First-principles data

HfZrO4 (space group P21), Rh on Zr's site, an ordered alloy / r²SCAN / Bader charge of the Rh atom (defect charge +3) 1.92 e / Bader charge of the Rh atom (defect charge +2) 1.95 e / Bader charge of the Rh atom (defect charge +1) 1.82 e / Bader charge of the Rh atom (defect charge 0) 1.65 e / Bader charge of the Rh atom (defect charge -1) 1.38 e / Bader charge of the Rh atom (defect charge -2) 1.06 e